* Pd5Te7 (C2/m): r2SCAN+rVV10 formation enthalpy -0.25 eV per atom
* GaO (gallium monoxide) (No. 44), (110) face: the study of adsorption in HSE06+D4 (starting from r2SCAN's structures) energy change on fluorine adsorption using the HSE06 hybrid functional with Grimme's D4 dispersion 0.533 eV
* MnSbZr (No. 129): DFT (r2SCAN) volume 20.0 Å3/atom
* Nb (niobium) (No. 229): DFT (PBEsol) formation enthalpy 0.00 eV per atom